Simulation summary

With r2SCAN+D3(BJ), we obtain for the (11-20) surface of SrMgGa4 (P-6m2) (11.0 Å film) a surface formation energy of 0.93 J/m².

With r2SCAN+SOC, we obtain for Sc$_{3}$Si$_{5}$ (#157) a N(E) within ~0.4 eV of E$_{F}$ of 0.346 states/eV per atom.

With SOGGA, we obtain for neutral antisite magnesium on the palladium sublattice (Mg$_{Pd}$) (site 1 of 5) in MgPd$_{12}$Sc$_{3}$ (#123) (32-atom cell, from the pure elements) (remark: doubtful: it includes the strain energy of another functional's geometry) an E$_{form}$ of 0.01 eV.

With HSE, we obtain for a (10$\bar{1}$0) slab of MnSn$_{2}$Y$_{6}$ (#189) (20.9 Å film) an E$_{vac}$ − E$_{F}$ of 3.08 eV.

Calculations on a (11$\bar{2}$0) slab of Al$_{2}$InP$_{2}$Sb (#156) (6.1 Å film) with r²SCAN yield a surface formation energy of 0.60 J/m².

With DFT-LDA, we obtain for a (010) slab of Ca$_{2}$CuNiSn$_{4}$ (#38) (6.5 Å film) a N(E) within ~0.2 eV of E$_{F}$ of 0.578 states/eV per atom.

Calculations on a (110) slab of AuCa$_{4}$N$_{2}$Sn (#38) (4.3 Å film) with HSE yield an E$_{vac}$ − E$_{F}$ of 3.17 eV.

With r²SCAN, we obtain for a (110) slab of Al$_{3}$CuPd$_{4}$ (#123) (10.7 Å film) a surface formation energy of 1.40 J/m².

With HISS, we obtain for a neutral zinc monovacancy (V$_{Zn}$) in Pt$_{2}$YZn (#123) (32-atom cell) a N(E) within ~0.4 eV of E$_{F}$ of 0.176 states/eV per atom.

With MACE-MPA-0+D3(BJ) (machine-learned potential), we obtain for boron substituting for aluminum (B$_{Al}$) in chalcopyrite AgAlS$_{2}$ (#122) (1 in 10) a substitution energy E$_{sub}$ of 2.19 eV.

With r²SCAN, we obtain for silver substituting for copper (Ag$_{Cu}$) in Ba$_{2}$CuIrO$_{6}$ (#225) (1 in 4) a lattice parameter a of 8.133 Å, a mean dopant-site bond length (CN = 6) of 2.166 Å and a relative change in volume per atom of 2.499 %.

Calculations on barium substituting for titanium (Ba$_{Ti}$) in SnTi$_{3}$ (#221) (1 in 24) with MACE-MPA-0 (machine-learned potential) yield a substitution energy E$_{sub}$ of 3.17 eV.

Calculations on the (100) surface of YSc2N3 (Pmmn) (6.5 Å film) with r²SCAN yield a surface formation energy of 2.43 J/m².

With r²SCAN, we obtain for titanium substituting for silicon (Ti$_{Si}$) in O$_{4}$SiZn$_{2}$ (#122) (1 in 4) a substitution energy E$_{sub}$ of -0.43 eV.

With r²SCAN, we obtain for a neutral Ga vacancy (site 2 of 2) in InGaAs2 (I-42m) (32-atom cell) an average outward movement of the atoms coordinating the defect site of -0.144 Å and a largest atomic shift in the host crystal of 0.172 Å.

Calculations on chlorine substituting for fluorine (Cl$_{F}$) (site 2 of 3) in CrF$_{5}$ (#15) (1 in 30) with LDA+U (remark: doubtful: the cells may be in different spin or electronic states, so their differences needn't come from the stated change) yield a highest spin magnetic moment among all atomic sites of 1.170 μB.

With HSE, we obtain for Rb6Na2Au4Bi3Sb (Cm) a formation energy from the elements of -0.44 eV atom⁻¹.

Calculations on a (010) slab of Al$_{2}$As$_{4}$In$_{3}$Sb (#44) (4.3 Å film) with PBEsol+D3 yield a CBM depth below vacuum of 3.51 eV.

With GGA-PBEsol, we obtain for Na substituting for Ti in TiCr2 (Fd-3m) (1 in 8) a N(E) within ~0.4 eV of E$_{F}$ of 0.918 states/eV per atom.

With SOGGA, we obtain for InSnSb (P63mc) a N(E) within ~0.2 eV of E$_{F}$ of 0.425 states/eV per atom.

Calculations on a (001) slab of Ag$_{2}$Au$_{3}$Sn$_{2}$ (#12) (12.7 Å film) with GGA-PBEsol yield a mean NN distance of 2.750 Å, a geometric slab thickness excluding atomic radii of 10.92 Å and a shortest interatomic distance of 2.648 Å.

Calculations on Ca2Al2O5 (Ima2) with HISS yield a calculated largest spacing between adjacent energy levels near the Fermi level of 6.265 eV and a calculated HOMO-LUMO energy gap ΔE$_{HL}$ of 6.265 eV.

With GGA-PBEsol, we obtain for a (001) slab of CaIn$_{2}$Ni (#63) (7.5 Å film) an E$_{vac}$ − E$_{F}$ of 3.94 eV.

With GGA-PBEsol, we obtain for the (11-20) surface of kotulskite (PdTe) (P63/mmc) (8.3 Å film) an E$_{vac}$ − E$_{F}$ of 4.78 eV.